Simulation summary

HSE06 on r2SCAN geometries gives an O atom (bonded to 3 In and 1 Zn; 3.78 Å from the defect) at interstitial H (charge +1; as a hydroxyl; nearest metals Zn at 2.4 Å, In at 2.6 Å, In at 2.7 Å, Ga at 2.9 Å and In at 3.4 Å) in low-density amorphous structure of InGaZnO₄ at 5.53 grams per cubic centimetre (remark: such values missed their lab check; a learned potential made the glass; includes a lasting rearrangement of the glass) an oxygen-17 quadrupolar coupling C_Q of 2.28 MHz.